Calculated properties

With r2SCAN meta-GGA, we obtain for chalcopyrite CdSiP2 a mass per unit volume of 3.97 g/cc, a ΔE vs. competing phases of -114 meV per atom and an energy of cohesion of 3.42 eV/atom. Measurements on CdSiP2 (I-42d) find a density of 3.97 g/cm³ (chalcopyrite, pycnometric).